Within ωB97M-V/C-PCM//B3LYP-D4 with no outer waters, the aqueous equilibrium [SiO(OH)3]⁻ + C2H5NO2 ⇌ [Si(C2H4NO2)(OH)4]⁻ (ligand, in any protonation state: glycinate) (remark: not checked against measurements, and ωB97M-V/SMD's mean absolute error on binding constants is 8.1 log units) is found to have a log10 of the equilibrium constant at 25 °C of 3.3.

the equilibrium in water between reactants [TeO(OH)5]⁻ + H2O2 and products [TeO(HO2)(OH)4]⁻ + H2O (ligand, in any protonation state: peroxide) was studied in r2SCAN-D4/SMD//B3LYP-D4 with no outer waters (remark: not checked against measurements, and ωB97M-V/SMD's mean absolute error on binding constants is 8.1 log units), where its log10 of the equilibrium constant at 25 °C equals 1.1.

the reaction [TaO(OH)3(H2O)2] + H4SiO4 ⇌ [Ta(H3SiO4)(OH)4(H2O)] + H2O in aqueous solution (ligand, in any protonation state: silicate) was studied in DLPNO-CCSD(T)/CBS//B3LYP-D4 plus ωB97M-V/SMD solvation with no outer waters (remark: not checked against measurements, and ωB97M-V/SMD's mean absolute error on binding constants is 8.1 log units), where its log10 of the equilibrium constant at 25 °C equals 0.5.

Within PBE0-D3(BJ)/SMD//B3LYP-D4 with no outer waters and a literature proton hydration energy, [As(OH)3](aq) + H⁺(aq) + Cl⁻(aq) = [AsCl(OH)2](aq) + H2O (remark: not checked against measurements, and ωB97M-V/SMD's mean absolute error on binding constants is 8.1 log units) is found to have a log10 of the equilibrium constant at 25 °C of 5.5.

the equilibrium in water between reactants [TaF5(OH)]⁻ + HF and products [TaF6]⁻ + H2O was studied in ωB97M-V/SMD//B3LYP-D4 with 12 explicit outer waters (remark: not checked against measurements, and ωB97M-V/SMD's mean absolute error on binding constants is 1.8 log units), where its log10 of the equilibrium constant at 25 °C equals 1.2 and its standard Gibbs energy of reaction at 25 °C equals -6.9 kJ/mol.

Within ωB97M-V/SMD//B3LYP-D4 with no outer waters, the reaction [Sn(OH)4(H2O)2] + C3H4O4 ⇌ [Sn(C3H2O4)(OH)2(H2O)2] + 2 H2O in aqueous solution (ligand, in any protonation state: malonate) (remark: not checked against measurements, and ωB97M-V/SMD's mean absolute error on binding constants is 8.1 log units) is found to have a log10 of the equilibrium constant at 25 °C of 5.8 and a standard Gibbs energy of reaction at 25 °C of -32.9 kJ/mol.

the reaction [TiOF(OH)3]²⁻ + HF ⇌ [TiOF2(OH)2]²⁻ + H2O in aqueous solution was studied in ωB97M-V/SMD//B3LYP-D4 with 12 explicit outer waters (remark: not checked against measurements, and ωB97M-V/SMD's mean absolute error on binding constants is 1.8 log units), where its log10 of the equilibrium constant at 25 °C equals 8.9 and its standard Gibbs energy of reaction at 25 °C equals -50.8 kJ/mol.

the aqueous equilibrium [MoO3(OH)]⁻ + H3PO4 + H2O ⇌ [MoO2(HPO4)(OH)(H2O)2]⁻ (ligand, in any protonation state: phosphate) was studied in DLPNO-CCSD(T)/CBS//B3LYP-D4 plus ωB97M-V/SMD solvation with no outer waters (remark: not checked against measurements, and ωB97M-V/SMD's mean absolute error on binding constants is 8.1 log units), where its log10 of the equilibrium constant at 25 °C equals 0.6.

Within PBE0-D3(BJ)/SMD//B3LYP-D4 with 12 explicit outer waters, the equilibrium in water between reactants [Sb(OH)4]⁻ + C2H4O2 and products [Sb(C2H3O2)(OH)3]⁻ + H2O (ligand, in any protonation state: acetate) (remark: not checked against measurements, and ωB97M-V/SMD's mean absolute error on binding constants is 1.8 log units) is found to have a log10 of the equilibrium constant at 25 °C of 6.0.

Within ωB97M-V/SMD//B3LYP-D4 with 12 explicit outer waters plus a DLPNO-CCSD(T) correction found without them, the reaction [Hf(C2H5NO2)(OH)4(H2O)] + C2H5NO2 ⇌ [Hf(C2H4NO2)2(OH)2(H2O)] + 2 H2O in aqueous solution (ligand, in any protonation state: glycinate) (remark: not checked against measurements, and ωB97M-V/SMD's mean absolute error on binding constants is 1.8 log units) is found to have a log10 of the equilibrium constant at 25 °C of 5.1.

Within ωB97M-V/SMD//B3LYP-D4 with 12 explicit outer waters plus a DLPNO-CCSD(T) correction found without them, the aqueous equilibrium [TeCl3(OH)(H2O)] + Cl⁻ + H⁺ ⇌ [TeCl4(H2O)2] (remark: not checked against measurements, and ωB97M-V/SMD's mean absolute error on binding constants is 1.8 log units) is found to have a log10 of the equilibrium constant at 25 °C of -8.7.

the addition of neutral C2H4O2 to [Si(C2H3O2)(OH)3] yielding [Si(C2H3O2)2(OH)2(H2O)] in aqueous medium (ligand, in any protonation state: acetate) was studied in r2SCAN-D4/SMD//B3LYP-D4 with 12 explicit outer waters (remark: not checked against measurements, and ωB97M-V/SMD's mean absolute error on binding constants is 1.8 log units), where its log10 of the equilibrium constant at 25 °C equals -9.1.

the equilibrium in water between reactants [TaO(OH)4(H2O)]⁻ + H4SiO4 and products [TaO(H3SiO4)(OH)3(H2O)]⁻ + H2O (ligand, in any protonation state: silicate) was studied in PBE0-D3(BJ)/SMD//B3LYP-D4 with 12 explicit outer waters (remark: not checked against measurements, and ωB97M-V/SMD's mean absolute error on binding constants is 1.8 log units), where its log10 of the equilibrium constant at 25 °C equals 4.1.

the equilibrium in water between reactants [Ge(OH)5]⁻ + C2H4O2 and products [Ge(C2H3O2)(OH)4]⁻ + H2O (ligand, in any protonation state: acetate) was studied in ωB97M-V/SMD//B3LYP-D4 with 12 explicit outer waters plus a DLPNO-CCSD(T) correction found without them (remark: not checked against measurements, and ωB97M-V/SMD's mean absolute error on binding constants is 1.8 log units), where its log10 of the equilibrium constant at 25 °C equals 4.8.

Within LC-ωPBE-D3(BJ)/SMD//B3LYP-D4 with no outer waters, the reaction [Ti(OH)4(H2O)2] + C3H4O4 ⇌ [TiO(C3H2O4)(H2O)3] + 2 H2O in aqueous solution (ligand, in any protonation state: malonate) (remark: not checked against measurements, and ωB97M-V/SMD's mean absolute error on binding constants is 8.1 log units) is found to have a log10 of the equilibrium constant at 25 °C of 10.4.

the aqueous equilibrium [Mo(OH)4(H2O)2] + HF ⇌ [MoF(OH)3(H2O)2] + H2O was studied in ωB97M-V/C-PCM//B3LYP-D4 with no outer waters (remark: not checked against measurements, and ωB97M-V/SMD's mean absolute error on binding constants is 8.1 log units), where its log10 of the equilibrium constant at 25 °C equals 8.5.